Simulation summary

With LC-ωPBE-D3(BJ)/SMD//B3LYP-D4, we obtain for aqueous Si-O scission with H2SO4 as the etching species (Si(OSiH3)(OH)2-OSiH3 cluster for SiO2) (3 additional explicit water molecules, 1 M preassociated etchant, associative pathway) (remark: this method missed its lab check; the change with temperature is unreliable) a log10 of the pseudo-first-order Eyring rate constant per bond in s⁻¹ at 80 °C and 1 mol/L preassociated etchant of 0.5 and a log10 of the pseudo-first-order Eyring rate constant per bond in s⁻¹ at 160 °C and 1 mol/L preassociated etchant of 0.8.

Calculations on the aqueous cleavage of the Si-O bond of Si(OSiH3)F2-OSiH3 (a cluster model of SiO2) by water (helped by acetic acid) (3 further explicit waters, etchant at 1 mol/L, associative path) with PBE0-D3(BJ)/SMD//B3LYP-D4 (remark: this method missed its lab check; the change with temperature is unreliable) yield a log₁₀(k_TST/s⁻¹) per bond (80 °C, [etchant] = 1 M) of 3.8.

Calculations on SiH3–SnH3 + H2O (aqueous Si–Sn cleavage, SiGeSn cluster model) (model with 3 extra explicit waters, reacting directly in pure water without forming an adduct) with PBE0-D3(BJ)/SMD//B3LYP-D4 (remark: this method missed its lab check; the change with temperature is unreliable) yield a log10 of the Eyring rate constant per bond (s⁻¹) in pure water at 80 °C of 0.9 and a log10 of the Eyring rate constant per bond (s⁻¹) in pure water at 160 °C of 2.0.

With PBE0-D3(BJ)/SMD//B3LYP-D4, we obtain for the aqueous cleavage of the Si-O bond of SiF3-OSi(OH)3 (a cluster model of SiO2) by water (helped by NH4⁺) (1 M etchant, 3 more waters treated explicitly, associative channel) (remark: this method missed its lab check; the change with temperature is unreliable) a log₁₀(k_TST/s⁻¹) per bond (80 °C, [etchant] = 1 M) of 4.8.

With r²SCAN-D4/SMD//B3LYP-D4, we obtain for the aqueous cleavage of the Ga-O bond of Ga(OH)2(H2O)-OIn(OH)2(H2O) (a cluster model of an oxide of In, Ga, Zn or Sn, such as IGZO or ITO) by H2O2 (keeping its O-O bond) (3 extra explicit H2O, [etchant] = 1 M, incoming ligand coordinates to the metal first) (remark: this method missed its lab check; the change with temperature is unreliable; the metal has fewer neighbors than in many solids, so may react far more easily than its film; the metal may hold too few waters; ωB97M-V's barriers on metals are below measured ones; forms with a further bridge, which can be much lower, were left out) a log₁₀(k_TST/s⁻¹) per bond (80 °C, [etchant] = 1 M) of 7.7.

Calculations on the wet-etch step in which aqueous H2O2 breaks the Si-O bond of the SiO2 cluster model Si(OH)2F-OSi(OH)3 while keeping its own O-O bond (1 M etchant, 3 more waters treated explicitly, associative channel) with ωB97M-V/C-PCM//B3LYP-D4 (remark: this method missed its lab check; the change with temperature is unreliable) yield a log₁₀(k_TST/s⁻¹) per bond (80 °C, [etchant] = 1 M) of 0.2.

With LC-ωPBE-D3(BJ)/SMD//B3LYP-D4, we obtain for OH⁻ attack on a Si(OH)2F-OSi(OH)3 cluster representing SiO2 with Si–O bond rupture in aqueous medium (1 M etchant, 2 more waters treated explicitly, associative channel) (remark: this method missed its lab check; the change with temperature is unreliable) a log₁₀(k_TST/s⁻¹) per bond (80 °C, [etchant] = 1 M) of 6.3.

With PBE0-D3(BJ)/SMD//B3LYP-D4, we obtain for the aqueous cleavage of the Si-Si bond of SiH-Si at a corner of a ten-atom cage cut from silicon and capped with H, as on a (111) face (a cluster model of silicon) by F⁻ (1 M etchant, 3 more waters treated explicitly, associative channel) (remark: this method missed its lab check; the change with temperature is unreliable) a log₁₀(k_TST/s⁻¹) per bond (80 °C, [etchant] = 1 M) of -6.0.

Calculations on aqueous Si–Cl bond cleavage in SiH3-Cl by H2O with the assistance of HF (1 M etchant, 3 more waters treated explicitly, associative channel) with PBE0-D3(BJ)/SMD//B3LYP-D4 (remark: this method missed its lab check; the change with temperature is unreliable) yield a log₁₀(k_TST/s⁻¹) per bond (80 °C, [etchant] = 1 M) of 7.4.

With ωB97M-V/C-PCM//B3LYP-D4, we obtain for the aqueous cleavage of the Si-C bond of Si(OH)3-CH3 (a cluster model of a low-k organosilicate) by NH2O⁻ (3 further explicit waters, etchant at 1 mol/L, associative path) (remark: this method missed its lab check; the change with temperature is unreliable; B3LYP-D4 and ωB97M-V disagree, so the saddle may be misplaced) a log₁₀(k_TST/s⁻¹) per bond (80 °C, [etchant] = 1 M) of -7.6.

Calculations on germanium–hydrogen bond scission in GeH3-H on reaction with HF2⁻ under aqueous conditions (3 additional explicit water molecules, 1 M etchant, direct pathway without adduct formation) with DLPNO-CCSD(T)/CBS//B3LYP-D4 plus ωB97M-V/SMD solvation (remark: this method missed its lab check; the change with temperature is unreliable; ωB97M-V's barriers for Ge and SiGe are far above those from measured etch rates) yield a log₁₀(k_TST/s⁻¹) per bond (80 °C, [etchant] = 1 M) of -9.7.

Calculations on the aqueous-phase hydrolysis of the Sn-O linkage by H3O⁺ in the Sn(OH)3-OSn(OH)3 cluster representing SnO2 (no further explicit waters, etchant at 1 mol/L, hydrolysis) with ωB97M-V/C-PCM//B3LYP-D4 (remark: this method missed its lab check; the change with temperature is unreliable; the metal has fewer neighbors than in many solids, so may react far more easily than its film; the metal may hold too few waters; with so few waters the separated reactants lie too high, so the etchant seems too reactive; ωB97M-V's barriers on metals are below measured ones; forms with a further bridge, which can be much lower, were left out) yield a log₁₀(k_TST/s⁻¹) per bond (80 °C, [etchant] = 1 M) of 2.6 and a log₁₀(k_TST/s⁻¹) per bond (160 °C, [etchant] = 1 M) of 4.4.

Calculations on the aqueous oxidation of the Si-Ge bond of Si(OSiH3)(GeH3)2-GeH3 (a cluster model of SiGe under its native oxide) by HO2⁻ (3 further explicit waters, etchant at 1 mol/L, multistep oxidation) with LC-ωPBE-D3(BJ)/SMD//B3LYP-D4 (remark: this method missed its lab check; the change with temperature is unreliable; rough, as its top isn't a saddle; ωB97M-V's barriers for Ge and SiGe are far above those from measured etch rates) yield a log₁₀(k_TST/s⁻¹) per bond (80 °C, [etchant] = 1 M) of 5.1.

With ωB97M-V/C-PCM//B3LYP-D4, we obtain for the aqueous cleavage of the Si-N bond of SiCl(OH)2-NHSiH3 (a cluster model of nitride with leftover Cl) by HF (3 further explicit waters, etchant at 1 mol/L, associative path) (remark: this method missed its lab check; the change with temperature is unreliable; ωB97M-V's Si-N barriers are far below those from measured etch rates) a log₁₀(k_TST/s⁻¹) per bond (80 °C, [etchant] = 1 M) of 3.8.

Calculations on GaF2(H2O)–OGa(OH)2(H2O) + H2O (aqueous Ga–O cleavage, Ga2O3 cluster model) (+3 explicit H2O, pure H2O, hydrolysis) with PBE0-D3(BJ)/SMD//B3LYP-D4 (remark: this method missed its lab check; the change with temperature is unreliable; the metal has fewer neighbors than in many solids, so may react far more easily than its film; the metal may hold too few waters; ωB97M-V's barriers on metals are below measured ones; forms with a further bridge, which can be much lower, were left out) yield a log10 of the Eyring rate constant per bond (s⁻¹) in pure water at 80 °C of 8.0 and a log10 of the Eyring rate constant per bond (s⁻¹) in pure water at 160 °C of 7.9.

With ωB97M-V/C-PCM//B3LYP-D4, we obtain for the cleavage of the Si–N bond of the silicon nitride cluster model SiH(OH)2-NHSiH3 by H3PO4 in aqueous solution (1 M etchant, 3 more waters treated explicitly, associative channel) (remark: this method missed its lab check; the change with temperature is unreliable; ωB97M-V's Si-N barriers are far below those from measured etch rates) a log₁₀(k_TST/s⁻¹) per bond (80 °C, [etchant] = 1 M) of 3.7 and a log₁₀(k_TST/s⁻¹) per bond (160 °C, [etchant] = 1 M) of 3.3.

Calculations on the aqueous cleavage of the Si-N bond of Si(NH2)3-N(CH3)SiH3 (a cluster model of SiCN) by F⁻ (3 further explicit waters, etchant at 1 mol/L, associative path) with LC-ωPBE-D3(BJ)/SMD//B3LYP-D4 (remark: this method missed its lab check; the change with temperature is unreliable; ωB97M-V's Si-N barriers are far below those from measured etch rates) yield a log₁₀(k_TST/s⁻¹) per bond (80 °C, [etchant] = 1 M) of -1.3.

With r²SCAN-D4/SMD//B3LYP-D4, we obtain for Si-Ge bond oxidation in SiGe (modeled as a SiH(GeH3)2-GeH3 cluster) by peracetic acid (PAA) in aqueous solution (stepwise oxidative pathway, 1 M etchant, 3 added explicit waters) (remark: this method missed its lab check; the change with temperature is unreliable; ωB97M-V's barriers for Ge and SiGe are far above those from measured etch rates) a log₁₀(k_TST/s⁻¹) per bond (80 °C, [etchant] = 1 M) of -1.2.

Calculations on the aqueous hydrolysis of the silicon model compound Si(SiH3)(OH)2-SiH3 at the Si-Si bond (model with 3 extra explicit waters, reacting directly in pure water without forming an adduct) with r²SCAN-D4/SMD//B3LYP-D4 (remark: this method missed its lab check; the change with temperature is unreliable) yield a log10 of the Eyring rate constant per bond (s⁻¹) in pure water at 80 °C of -0.1 and a log10 of the Eyring rate constant per bond (s⁻¹) in pure water at 160 °C of 0.7.

Calculations on the aqueous cleavage of the Si-Si bond of SiH3-SiH3 (a cluster model of silicon) by water (helped by H3PO4) (3 additional explicit water molecules, 1 M etchant, direct pathway without adduct formation) with PBE0-D3(BJ)/SMD//B3LYP-D4 (remark: this method missed its lab check; the change with temperature is unreliable) yield a log₁₀(k_TST/s⁻¹) per bond (80 °C, [etchant] = 1 M) of -9.1 and a log₁₀(k_TST/s⁻¹) per bond (160 °C, [etchant] = 1 M) of -6.7.

Calculations on the aqueous cleavage of the Ge-N bond of Ge(OH)3-NHGeH3 (a cluster model of germanium oxynitride) by HCl (3 further explicit waters, etchant at 1 mol/L, its parts already together, associative path) with ωB97M-V/C-PCM//B3LYP-D4 (remark: this method missed its lab check; the change with temperature is unreliable) yield a log10 of the pseudo-first-order Eyring rate constant per bond in s⁻¹ at 80 °C and 1 mol/L preassociated etchant of 6.5.

Calculations on the aqueous cleavage of the Al-N bond of Al(OH)2(H2O)-NHAl(OH)2(H2O) (a cluster model of AlN) by HF with H3O⁺ (3 further explicit waters, etchant at 1 mol/L, its parts already together, a path on which the metal first binds the new group) with PBE0-D3(BJ)/SMD//B3LYP-D4 (remark: this method missed its lab check; the change with temperature is unreliable; the metal has fewer neighbors than in many solids, so may react far more easily than its film; the metal may hold too few waters; ωB97M-V's barriers on metals are below measured ones; forms with a further bridge, which can be much lower, were left out) yield a log10 of the pseudo-first-order Eyring rate constant per bond in s⁻¹ at 80 °C and 1 mol/L preassociated etchant of 1.9.

With ωB97M-V/C-PCM//B3LYP-D4, we obtain for aqueous Al-O scission with H3PO4 as the etching species (Al(OH)F(H2O)-OAl(OH)2(H2O) cluster for Al2O3) (3 extra explicit H2O, [etchant] = 1 M, incoming ligand coordinates to the metal first) (remark: this method missed its lab check; the change with temperature is unreliable; the metal has fewer neighbors than in many solids, so may react far more easily than its film; the metal may hold too few waters; ωB97M-V's barriers on metals are below measured ones; forms with a further bridge, which can be much lower, were left out) a log₁₀(k_TST/s⁻¹) per bond (80 °C, [etchant] = 1 M) of 6.2 and a log₁₀(k_TST/s⁻¹) per bond (160 °C, [etchant] = 1 M) of 7.6.

Calculations on the aqueous cleavage of the Si-Cl bond of Si(SiH3)3-Cl (a cluster model of silicon after a halogen's etch) by HO2⁻ (keeping its O-O bond) (1 M etchant, 3 more waters treated explicitly, associative channel) with r²SCAN-D4/SMD//B3LYP-D4 (remark: this method missed its lab check; the change with temperature is unreliable; rough, as its top isn't a saddle) yield a log₁₀(k_TST/s⁻¹) per bond (80 °C, [etchant] = 1 M) of 6.0.

Calculations on the aqueous cleavage of the Si-O bond of SiF3-OSi(OH)3 (a cluster model of SiO2) by HF with acetic acid (3 further explicit waters, etchant at 1 mol/L, its parts already together, associative path) with r²SCAN-D4/SMD//B3LYP-D4 (remark: this method missed its lab check; the change with temperature is unreliable) yield a log10 of the pseudo-first-order Eyring rate constant per bond in s⁻¹ at 80 °C and 1 mol/L preassociated etchant of 8.2.

Calculations on HF-induced Si–C bond rupture in Si(CH2SiH3)2F-CH2SiH3 (a molecular model of SiC or SiCO) in aqueous media (1 M etchant, 3 more waters treated explicitly, associative channel) with PBE0-D3(BJ)/SMD//B3LYP-D4 (remark: this method missed its lab check; the change with temperature is unreliable) yield a log₁₀(k_TST/s⁻¹) per bond (80 °C, [etchant] = 1 M) of -12.9.

With LC-ωPBE-D3(BJ)/SMD//B3LYP-D4, we obtain for Ge–Sn bond cleavage in Ge(OH)3-SnH3 (a cluster model of GeSn) by F⁻ in aqueous solution (1 M etchant, 3 more waters treated explicitly, associative channel) (remark: this method missed its lab check; the change with temperature is unreliable) a log₁₀(k_TST/s⁻¹) per bond (80 °C, [etchant] = 1 M) of -6.8.

Calculations on the aqueous oxidation of the Si-Si bond of SiH-Si under the dimer of a nine-atom cage cut from Si(100) and capped with H (a cluster model of silicon) by peracetic acid (3 additional explicit water molecules, 1 M etchant, single-step oxidation) with ωB97M-V/C-PCM//B3LYP-D4 (remark: this method missed its lab check; the change with temperature is unreliable) yield a log₁₀(k_TST/s⁻¹) per bond (80 °C, [etchant] = 1 M) of -7.7.

With LC-ωPBE-D3(BJ)/SMD//B3LYP-D4, we obtain for the H3PO4-assisted Si-N hydrolysis step in aqueous etching of SiCN (modeled by the Si(NH2)3-NHSi(CH3)3 cluster) (1 M etchant, 3 more waters treated explicitly, associative channel) (remark: this method missed its lab check; the change with temperature is unreliable; the vibrations don't confirm a saddle; probably overstates the barrier, as another protonated group would leave first; ωB97M-V's Si-N barriers are far below those from measured etch rates) a log₁₀(k_TST/s⁻¹) per bond (80 °C, [etchant] = 1 M) of -0.9 and a log₁₀(k_TST/s⁻¹) per bond (160 °C, [etchant] = 1 M) of 1.8.

Calculations on the aqueous cleavage of the In-N bond of [In(OH)3-NH2]⁻ (a cluster model of InN in an alkali) by HF (3 further explicit waters, etchant at 1 mol/L, a path on which the metal first binds the new group) with PBE0-D3(BJ)/SMD//B3LYP-D4 (remark: this method missed its lab check; the change with temperature is unreliable; the metal has fewer neighbors than in many solids, so may react far more easily than its film; the metal may hold too few waters; ωB97M-V's barriers on metals are below measured ones) yield a log₁₀(k_TST/s⁻¹) per bond (80 °C, [etchant] = 1 M) of 7.7.

With DLPNO-CCSD(T)/CBS//B3LYP-D4 plus ωB97M-V/SMD solvation, we obtain for the aqueous cleavage of the Si-N bond of SiH(NH2)2-NHSiH3 (a cluster model of hydrogen-rich nitride or polysilazane) by F⁻ (3 further explicit waters, etchant at 1 mol/L, associative path) (remark: this method missed its lab check; the change with temperature is unreliable; ωB97M-V's Si-N barriers are far below those from measured etch rates) a log₁₀(k_TST/s⁻¹) per bond (80 °C, [etchant] = 1 M) of 0.3.

With PBE0-D3(BJ)/SMD//B3LYP-D4, we obtain for the wet-etch step in which HF and H3O⁺ in water jointly break the Sn-O bond of the SnO2 cluster model Sn(OH)2F-OSn(OH)3 (3 extra explicit H2O, [preassociated etchant] = 1 M, via initial coordination of the entering group to the metal) (remark: this method missed its lab check; the change with temperature is unreliable; the metal has fewer neighbors than in many solids, so may react far more easily than its film; the metal may hold too few waters; ωB97M-V's barriers on metals are below measured ones; forms with a further bridge, which can be much lower, were left out) a log10 of the pseudo-first-order Eyring rate constant per bond in s⁻¹ at 80 °C and 1 mol/L preassociated etchant of 3.8.